Calculated properties

Crystal, Space group, Functional, Result
intermetallic Ni3InSn5, "C2/m, No. 12", r2SCAN meta-GGA, "electrons per atom (filled shells, Sn 5s) 1.6; band centre from the Fermi level (filled shells, Sn 5s) -7.33 eV; electrons per atom (filled shells, Sn 5p) 2.5; band centre from the Fermi level (filled shells, Sn 5p) -3.21 eV"
ThCr2Si2-type BaRh2As2, -, r2SCAN meta-GGA, "electrons per atom (filled shells, Ba 5p) 6.0; band centre from the Fermi level (filled shells, Ba 5p) -14.26 eV; electrons per atom (filled shells, Rh 4d) 8.3; band centre from the Fermi level (filled shells, Rh 4d) -3.35 eV; electrons per atom (filled shells, As 4s) 1.7; band centre from the Fermi level (filled shells, As 4s) -11.94 eV"
intermetallic SrNiCu2, "R-3m, No. 166", r2SCAN meta-GGA, "electrons per atom (filled shells, Ni 3d) 9.0; band centre from the Fermi level (filled shells, Ni 3d) -1.37 eV; electrons per atom (filled shells, Cu 3d) 9.8; band centre from the Fermi level (filled shells, Cu 3d) -3.13 eV"
palladium gold antimonide (Pd8AuSb2), "Cm, No. 8", r2SCAN meta-GGA, "electrons per atom (filled shells, Pd 4d) 9.4; band centre from the Fermi level (filled shells, Pd 4d) -2.75 eV; electrons per atom (filled shells, Au 5d) 9.8; band centre from the Fermi level (filled shells, Au 5d) -3.73 eV; electrons per atom (filled shells, Sb 5s) 1.5; band centre from the Fermi level (filled shells, Sb 5s) -10.39 eV"
Au7Al3, P63mc, r2SCAN meta-GGA, "electrons per atom (filled shells, Au 5d) 9.7; band centre from the Fermi level (filled shells, Au 5d) -5.01 eV; electrons per atom (filled shells, Al 3p) 2.4; band centre from the Fermi level (filled shells, Al 3p) -4.39 eV"
intermetallic Zr6RhGa2, "P-62m, No. 189", r2SCAN meta-GGA, "electrons per atom (filled shells, Zr 4d) 3.0; band centre from the Fermi level (filled shells, Zr 4d) -1.53 eV; electrons per atom (filled shells, Rh 4d) 8.2; band centre from the Fermi level (filled shells, Rh 4d) -3.38 eV; electrons per atom (filled shells, Ga 4s) 1.2; band centre from the Fermi level (filled shells, Ga 4s) -6.34 eV"
erbium tantalum oxide (ErTaO4), "P2/c, No. 13", r2SCAN meta-GGA, "electrons per atom (filled shells, Er 5d) 1.1; band centre from the valence band top (filled shells, Er 5d) -2.91 eV; electrons per atom (filled shells, Ta 5d) 2.3; band centre from the valence band top (filled shells, Ta 5d) -3.55 eV; electrons per atom (filled shells, O 2p) 4.9; band centre from the valence band top (filled shells, O 2p) -2.20 eV"
Sc2Mg3Au2Zn, P-4m2, r2SCAN meta-GGA, "electrons per atom (filled shells, Sc 3d) 2.3; band centre from the Fermi level (filled shells, Sc 3d) -1.69 eV; electrons per atom (filled shells, Au 5d) 9.7; band centre from the Fermi level (filled shells, Au 5d) -5.03 eV; electrons per atom (filled shells, Zn 3d) 10; band centre from the Fermi level (filled shells, Zn 3d) -7.49 eV"
intermetallic VCrCo2, "P4/mmm, No. 123", r2SCAN meta-GGA, "electrons per atom (filled shells, V 3d) 3.9; band centre from the Fermi level (filled shells, V 3d) -2.38 eV; electrons per atom (filled shells, Cr 3d) 5.2; band centre from the Fermi level (filled shells, Cr 3d) -2.05 eV; electrons per atom (filled shells, Co 3d) 7.7; band centre from the Fermi level (filled shells, Co 3d) -2.62 eV"
intermetallic Sc12Ni5In, "Immm, No. 71", r2SCAN meta-GGA, "electrons per atom (filled shells, In 5p) 3.1; band centre from the Fermi level (filled shells, In 5p) -1.84 eV"
gadolinium gold aluminum silicide (Gd2AuAl6Si4), "R-3m, No. 166", r2SCAN meta-GGA, "electrons per atom (filled shells, Gd 5d) 2.2; band centre from the Fermi level (filled shells, Gd 5d) -3.01 eV; electrons per atom (filled shells, Gd 4f) 7.1; band centre from the Fermi level (filled shells, Gd 4f) -5.81 eV; electrons per atom (filled shells, Au 5d) 9.5; band centre from the Fermi level (filled shells, Au 5d) -6.88 eV"
strontium technetium fluoride (SrTcF6), "R-3, No. 148", r2SCAN meta-GGA, "electrons per atom (filled shells, Tc 4d) 4.5; band centre from the valence band top (filled shells, Tc 4d) -3.25 eV; electrons per atom (filled shells, F 2p) 5.6; band centre from the valence band top (filled shells, F 2p) -4.06 eV"
nickel palladium phosphide (Ni5PdP2), "Immm, No. 71", r2SCAN meta-GGA, "electrons per atom (filled shells, Ni 3d) 8.8; band centre from the Fermi level (filled shells, Ni 3d) -2.25 eV; electrons per atom (filled shells, Pd 4d) 9.3; band centre from the Fermi level (filled shells, Pd 4d) -2.82 eV; electrons per atom (filled shells, P 3p) 3.7; band centre from the Fermi level (filled shells, P 3p) -5.86 eV"
Ga2(SO4)(TeO3)(OH)2, P21/m, r2SCAN+rVV10, "electrons per atom (filled shells, Te 5s) 1.5; band centre from the valence band top (filled shells, Te 5s) -7.96 eV; electrons per atom (filled shells, Te 5p) 1.8; band centre from the valence band top (filled shells, Te 5p) -4.23 eV; electrons per atom (filled shells, S 3p) 1.2; band centre from the valence band top (filled shells, S 3p) -5.81 eV"
La3Pt4Au2, C2/m, r2SCAN meta-GGA, "electrons per atom (filled shells, La 5d) 2.0; band centre from the Fermi level (filled shells, La 5d) -3.12 eV; electrons per atom (filled shells, La 4f) 0.2; band centre from the Fermi level (filled shells, La 4f) -2.40 eV; electrons per atom (filled shells, Pt 5d) 9.0; band centre from the Fermi level (filled shells, Pt 5d) -2.97 eV"
intermetallic CaIrGaAl, "C2/m, No. 12", r2SCAN meta-GGA, "electrons per atom (filled shells, Al 3p) 2.3; band centre from the Fermi level (filled shells, Al 3p) -3.13 eV"